r²SCAN+rVV10 predicts that atomic N adsorbed on bare α-quartz SiO2(0001), closed by siloxane bridges (coverage 0.70 per nm²) (remark: at best metastable, as a reacted form is lower in r2SCAN+rVV10) has an energy cost of deforming the surface to its adsorbed geometry of 0.00 eV, an interaction term of the adsorption energy, with adsorbate and surface in their deformed geometries of -0.07 eV, a nonlocal correlation contribution to the adsorption energy (dispersion) of -0.04 eV and a ΔZPE of adsorption of 0.01 eV. r²SCAN+rVV10 gives SiPh(OMe)3 adsorbed on Si(100)-(2×1), with one Cl on each dimer atom (molecular adsorption, coverage 0.42 nm⁻²) an energy cost of deforming the surface to its adsorbed geometry of 0.01 eV, an adsorbate strain energy (distortion/interaction analysis) of 0.05 eV, an interaction term of the adsorption energy, with adsorbate and surface in their deformed geometries of -0.62 eV and a nonlocal correlation contribution to the adsorption energy (dispersion) of -0.41 eV.